{"compound": "S diffusion along the (20-21)[1-210] symmetric tilt grain boundary in hcp Ru", "method": "r²SCAN", "remark": "this method missed its lab check", "energy of the substitutional S above the most stable state of S there [eV]": 0.00, "energy of the pair of substitutional S and a vacancy on Ru sites above the most stable state of S there [eV]": 0.68, "energy of the S interstitial or interstitialcy above the most stable state of S there [eV]": 0.98}